{"compound": "CsK2TlCl4", "space_group": "P2/m", "system": "+1.6% biaxial strain in the (001) plane", "method": "r2SCAN", "E_strain [meV per atom]": 1.084, "mean biaxial stress (tension positive) [GPa]": 0.311}
{"compound": "tetragonal Ag₂HgSnS₄", "space_group": "I4̄2m", "system": "uniaxial strain ∥ [001]: +0.5%", "method": "r²SCAN+SOC", "E_strain [meV per atom]": 0.052, "applied uniaxial stress (σ > 0 for tension) [GPa]": 0.136}
{"compound": "Ti2CuAl3", "space_group": "R-3m", "system": "+2.25% biaxial strain in the (11-20) plane", "method": "EAM (force field)", "remark": "doubtful: it relaxed to a cell whose proportions differ from the given one's by over 8%", "E_strain [meV per atom]": 4.320, "mean biaxial stress (tension positive) [GPa]": 1.919}
{"compound": "Rb2AsOF5", "space_group": "I4mm", "system": "-1% biaxial strain in the (110) plane", "method": "PBEsol", "E_strain [meV per atom]": 0.309, "mean biaxial stress (tension positive) [GPa]": -0.284}
{"compound": "post-perovskite magnesium metasilicate", "system": "+2% [010] uniaxial strain, lateral dimensions fixed", "method": "PBEsol", "E_strain [meV per atom]": 3.753, "applied uniaxial stress (σ > 0 for tension) [GPa]": 7.854}
{"compound": "rhombohedral GaAlP₂", "space_group": "R3m", "system": "(0001) biaxial strain, ε = -0.75%", "method": "r²SCAN+D3(BJ)", "E_strain [meV per atom]": 1.603, "mean biaxial stress (tension positive) [GPa]": -1.610}
{"compound": "monoclinic Cu₂CdSiS₂Te₂", "space_group": "C2", "system": "uniaxial strain ∥ [001]: +2%", "method": "PET-OMat-S (machine-learned potential)", "E_strain [meV per atom]": 1.299, "applied uniaxial stress (σ > 0 for tension) [GPa]": 0.896}
{"compound": "orthorhombic K₃AlP₂", "space_group": "Ibam", "system": "(001) biaxial strain, ε = +1.6%", "method": "r2SCAN", "E_strain [meV per atom]": 2.099, "mean biaxial stress (tension positive) [GPa]": 0.708}
{"compound": "Ag2CdSiS4", "space_group": "Pmn21", "system": "-1.2% biaxial strain in the (010) plane", "method": "MACE-MPA-0+D3(BJ) (machine-learned potential)", "E_strain [meV per atom]": 1.051, "mean biaxial stress (tension positive) [GPa]": -0.635}
{"compound": "monoclinic Na₂LaScSeS₃", "space_group": "Pm", "system": "(010) biaxial strain, ε = -1%", "method": "vdW-DF3-opt2", "E_strain [meV per atom]": 1.444, "mean biaxial stress (tension positive) [GPa]": -0.964}
{"compound": "orthorhombic MnCoPtNi", "space_group": "Pmmm", "system": "+1.5% (001) biaxial strain, out-of-plane dimension fixed", "method": "MACE-MPA-0 (machine-learned potential)", "E_strain [meV per atom]": 7.219, "mean biaxial stress (tension positive) [GPa]": 5.780}
{"compound": "tetragonal AgIn₂PSe₂", "space_group": "I4̄m2", "system": "(001) biaxial strain, ε = +0.5%", "method": "optPBE-vdW", "E_strain [meV per atom]": 0.208, "mean biaxial stress (tension positive) [GPa]": 0.238}
{"compound": "triclinic NiO₂F₂", "space_group": "P1̄", "system": "+2.4% [010] uniaxial strain, lateral dimensions fixed", "method": "vdW-DF", "E_strain [meV per atom]": 1.602, "applied uniaxial stress (σ > 0 for tension) [GPa]": 2.012}
{"compound": "9R perovskite barium metasilicate", "system": "-4.5% [11̄00] uniaxial strain, lateral dimensions fixed", "method": "PBEsol", "E_strain [meV per atom]": 22.54, "applied uniaxial stress (σ > 0 for tension) [GPa]": -14.54}
{"compound": "iridium (Ir)", "system": "uniaxial strain ∥ [110]: +0.8%", "method": "PET-MAD-S 1.6 (machine-learned potential)", "E_strain [meV per atom]": 1.386, "applied uniaxial stress (σ > 0 for tension) [GPa]": 3.697}
{"compound": "cadmium telluride (CdTe)", "system": "shear strain of +2.25% between the [110] and [001] directions", "method": "r²SCAN+rVV10", "E_strain [meV per atom]": 1.075, "shearing stress (τ) [GPa]": 0.435}